Computed values

Ca-doped GaAs (F-43m, 6.25% of Ga sites substituted, 1.4×10²¹ cm⁻³), neutral dopants on a regular lattice, r2SCAN cell of the dopant-free crystal, SOC off by TASK on r2SCAN geometries (remark: not checked against measurements) => Fermi level below the valence band edge (undoped host with as many holes in jellium) 0.362 eV
AlP (F-43m) with C on 1.56% of the P sites (3.8×10²⁰ cm⁻³), periodic array of neutral dopants, at the undoped r2SCAN lattice, no spin-orbit coupling by DFT (r2SCAN) (remark: not checked against measurements) => Fermi level below the valence band edge (undoped host with as many holes in jellium) 0.080 eV
Li-doped ZnSe (F-43m, 6.25% of Zn sites substituted, 1.4×10²¹ cm⁻³), neutral dopants on a regular lattice, r2SCAN cell of the dopant-free crystal, SOC off by HSE06 on r2SCAN geometries (remark: not checked against measurements) => Fermi level below the valence band edge 0.221 eV, Fermi level below the conduction band edge 2.705 eV
Na-doped ZnSe (F-43m, 6.25% of Zn sites substituted, 1.4×10²¹ cm⁻³), neutral dopants on a regular lattice, r2SCAN cell of the dopant-free crystal, SOC off by TASK on r2SCAN geometries (remark: not checked against measurements) => Fermi level below the valence band edge 0.187 eV, Fermi level below the conduction band edge 3.117 eV